Calculations on a surface Al atom (bonded to 3 O, and to O of the adsorbate; 0.2 Å above the adsorbate-free surface's top heavy atom) beside reacted SiMe3(OH) (split into C2H7OSi (on Al and O) and CH3 (on Al)) on bare alpha-Al2O3 (0001) (coverage 0.73 per nm²) with HSE06 ΔSCF on r2SCAN+rVV10 geometries (remark: its lab check passed, but had no case like this; other products may be lower) yield an Al 2p3/2 CLS relative to the substrate component of 0.01 eV.